When the Sn₂Ge₃C(100) surface [#44] (film 7.8 angstroms in thickness) is calculated with HSE06 hybrid DFT (remark: doubtful: it includes the strain energy of another functional's geometry), the specific surface energy is 0.61 J/m^2.
When the (110) surface of MnRuIrGe [F-43m] (4.2 Å film) is calculated with PET-OMat-S (machine-learned potential), the specific surface energy is 1.71 J/m^2.
When the Ti₄Ru₅Ge(101) surface [#123] (film 9.0 angstroms in thickness) is calculated with MACE-MPA-0 (machine-learned potential), the specific surface energy is 2.73 J/m^2.
We ran DFT (PBEsol) on the NiAgCu₅(100) surface [#107] (film 5.3 angstroms in thickness) and found that its specific surface energy is 1.82 J/m^2.